According to TASK, HgZn3Se3Te (P3m1) has a calculated band gap E_g of 0.58 eV.

At the DFT-HSE06 level, Zn3SSe2 (P3m1, #156) shows a calculated minimum direct band gap of 2.499 eV and a harmonic mean of the directional hole effective masses of 0.382 m0.

At the DFT-PBEsol level, Ti2Ag3 (I4/mmm, #139) shows a mean atomic volume of 16.6 Å^3/atom.

According to DFT (LDA), Cd8SeTe7 (Pmm2, #25) has an effective mass of electrons of 0.03 m0.

According to DFT-r2SCAN, CoNiCu4Al4 (Cm) (-0.5% uniaxial strain along [001]) has a longest Co bond length in the first coordination shell of 2.710 Å and a strain averaged over the two transverse directions of 0.144 %.

According to DFT-r2SCAN, La2MnCo3As4 (P-4m2, #115) has a lattice parameter along the a axis of 4.207 Å, a lattice constant c of 9.860 Å, a ρ_calc of 7.699 g cm⁻³ and an average nearest-neighbour interatomic distance of 2.565 Å.

According to PBEsol+SOC, HfTiVTe6 (P3m1, #156) has a magnetic moment of 0.14 μ_B/atom.

At the DFT-HSE06 level, NiAl4 (I4/m, #87) (under biaxial strain of -1.2% in the (001) plane) shows an average DOS within approximately ±0.2 eV of the Fermi level of 0.327 states/eV per atom, an energy relative to the unstrained structure of 2.512 meV/atom and a half-trace of the in-plane stress tensor (compression negative) of -2.780 GPa.

At the PET-OMAD-S (machine-learned potential) level, La2HfScGa4 (P4/mmm) shows a min. optical phonon freq. at Γ (imag. as negative) of 25.87 cm⁻¹.

According to PBEsol+DMFT, LiMnAu2 (Fm-3m, #225) has a long-time d-shell moment in the paramagnet (maximum over sites) of 3.781 μ_B and a highest instantaneous on-site magnetic moment of the d electrons of 3.872 μ_B.

At the LAK level, LiAlSiGeO6 (P2, #3) (under biaxial strain of -0.5% in the (010) plane) shows a mean atomic volume of 13.8 Å^3/atom.

According to DFT (LDA), NaLi2LaP2 (P-3m1, #164) (remark: doubtful: it includes the strain energy of another functional's geometry) has a formation enthalpy of -0.97 eV per atom.

According to TM, Hf3Pd2Al3 (P-62m, #189) has an average DOS within approximately ±0.2 eV of the Fermi level of 0.573 states/eV per atom.

At the DFT-HSE06 level, Sr2PbO4 (P21/c) (remark: doubtful: two programs disagree under PBEsol) shows a lattice parameter along the a axis of 6.222 Å, a lattice parameter b of 7.572 Å, a lattice constant c of 11.18 Å and a ∠(a, c) of the conventional cell of 114.2 degrees.

According to DFT-r2SCAN, MgHg2ZnTe4 (R3m) has a calculated minimum direct band gap of 0.496 eV.

At the DFT-r2SCAN level, V5Rh6Ni (Immm, #71) (ε_[100] = -1%, uniaxial) shows a mean atomic volume of 13.1 Å^3/atom.

According to rev-vdW-DF2, Rh3Te4 (R-3m) has a mean atomic volume of 22.9 Å^3/atom.

According to PBEsol+DMFT, TiCo5As (P4/mmm, #123) has a long-time d-shell moment in the paramagnet (maximum over sites) of 0.604 μ_B, a highest instantaneous on-site magnetic moment of the d electrons of 1.601 μ_B and a quasiparticle mass enhancement of 1.775.

At the EAM (force field) level, NiMo5 (Cmmm, #65) shows a mean atomic volume of 15.2 Å^3/atom.

According to DFT-HSE06, AlGaSSe2 (P1, #1) has a formation enthalpy of -0.87 eV per atom.

According to PET-OMAD-S+D3(BJ) (machine-learned potential), 4H-GaSe (ε_[1-100] = +1.2%, uniaxial) has an energy relative to the unstrained structure of 0.885 meV/atom and a uniaxial tensile stress (negative in compression) of 1.017 GPa.

At the r2SCAN+D3(BJ) level, PdNb2S6 (C2/m) (+1.2% biaxial strain in the (010) plane) shows an average DOS within approximately ±0.2 eV of the Fermi level of 0.147 states/eV per atom, an energy relative to the unstrained structure of 2.085 meV/atom and a half-trace of the in-plane stress tensor (compression negative) of 1.410 GPa.

According to mBJ, PbSnHgSe3 (P2_1/m, #11) has a calculated band gap E_g of 1.03 eV.

According to DFT (LDA), MnGa2Al6 (P-62m, #189) (ε_[0001] = +1%, uniaxial) has an average DOS within approximately ±0.2 eV of the Fermi level of 0.330 states/eV per atom.